silicon dioxide (SiO2) (P3_121) (alpha-quartz lattice, isotropic in-plane tensile strain on (11-20), stress-free in the perpendicular direction) was studied in r²SCAN (remark: not checked against measurements; in r2SCAN an instability sets in before the peak; the crystal gives way abruptly), where its ideal biaxial strength (first peak of the true stress) equals 43.5 GPa and its engineering biaxial strain at the peak stress equals 26.5 %.